Computed values

With rVV10, we obtain for ordered Ta0.5Nb0.5OI3 [Cm, No. 8] (remark: doubtful) a hole effective mass (harmonic mean over directions) of 0.841 m₀. With r2SCAN, we obtain for Cu2O3 [Fdd2] (remark: doubtful) a hole effective mass (harmonic mean over directions) of 6.919 m₀. With TASK, we obtain for PtF2Br2 [Cmmm, No. 65] (remark: doubtful) a hole effective mass (harmonic mean over directions) of 1.202 m₀. With PBEsol, we obtain for nickel metasilicate (NiSiO3) [R3c, No. 161] a hole effective mass (harmonic mean over directions) of 2.838 m₀, an arithmetic mean of the Voigt and Reuss shear moduli of 146.1 GPa, a modulus of elasticity (Hill average) of 367.6 GPa, an elastic tensor component C11 of 476.2 GPa, an elastic tensor component C12 of 173.8 GPa and an elastic tensor component C13 of 143.6 GPa. With PBEsol+U, we obtain for BaMgAu2V2O8 [P-3, No. 147] a hole effective mass (harmonic mean over directions) of 1.520 m₀. With AK13, we obtain for ordered CsSbS0.5Te1.5 [P1, No. 1] a hole effective mass (harmonic mean over directions) of 2.271 m₀. With PBEsol, we obtain for RbAuO2 [C2/m, No. 12] a hole effective mass (harmonic mean over directions) of 1.421 m₀, an arithmetic mean of the Voigt and Reuss shear moduli of 14.67 GPa, a modulus of elasticity (Hill average) of 39.95 GPa, a median photon energy of the optical transitions of 5.903 eV and an isotropic Poisson ratio (VRH) of 0.361. Calculations on RbK2InCl4 [P2/m, No. 10] with MVS (remark: doubtful) yield a hole effective mass (harmonic mean over directions) of 3.334 m₀. With r2SCAN, we obtain for Sr3GaPO3 [P6_3/mmc, No. 194] (remark: doubtful) a hole effective mass (harmonic mean over directions) of 1.094 m₀. With r2SCAN+rVV10, we obtain for HfZrPtS6 [P3m1, No. 156] a hole effective mass (harmonic mean over directions) of 1.004 m₀. With LDA (VWN), we obtain for LaAuS2 [C2/m] (remark: doubtful) a hole effective mass (harmonic mean over directions) of 1.004 m₀. With rVV10, we obtain for C4BiSbO6 [Cm] a hole effective mass (harmonic mean over directions) of 0.695 m₀, an arithmetic mean of the Voigt and Reuss shear moduli of 19.68 GPa, a modulus of elasticity (Hill average) of 51.35 GPa, a Γ-point frequency of the computational cell's topmost phonon branch of 1735 cm^-1, a formation energy referenced to the C2/m phases of C2BiO3 and C2SbO3 of 0.188 meV atom⁻¹ and an isotropic Poisson ratio (VRH) of 0.304. Calculations on RbLi2Sb [R-3m] with WC yield a hole effective mass (harmonic mean over directions) of 0.287 m₀, an arithmetic mean of the Voigt and Reuss shear moduli of 13.34 GPa, a modulus of elasticity (Hill average) of 31.89 GPa, an elastic tensor component C11 of 60.97 GPa and an elastic tensor component C12 of 8.94 GPa. Calculations on SrPb3O4 [Pm, No. 6] with mBJ yield a hole effective mass (harmonic mean over directions) of 1.061 m₀. With r2SCAN+D3(BJ)-ATM, we obtain for ordered CuAlS0.5Te1.5 [C2, No. 5] a hole effective mass (harmonic mean over directions) of 0.358 m₀. With HSE06, we obtain for ordered Ag2GeTe2.5S0.5 [Cm, No. 8] a hole effective mass (harmonic mean over directions) of 0.688 m₀ and a formation energy referenced to the Cmc21 phases of Ag2GeS3 and Ag2GeTe3 of 22.58 meV atom⁻¹.